Computed values

Compound	Space group	Theory	Remark	Formation energy from the elements [eV per atom]
ScPd₆Te	P4/mmm	HSE06	-	-0.71
KSbSeTe	R3m	RPA@r2SCAN	-	-0.66
MgV₂TaO₆	R3	r²SCAN	-	-2.85
ScNi₂Cd	Fm3̄m	WC	doubtful: it includes the strain energy of another functional's geometry	-0.31